formula; space group; method; remark; energy of mixing from TiC and HfC in the P63/mmc structure [meV/atom]
Hf5Ti3C8; C2/m; PET-OMat-S (machine-learned potential); doubtful: the cell and its end members may not have kept one structure; 36.63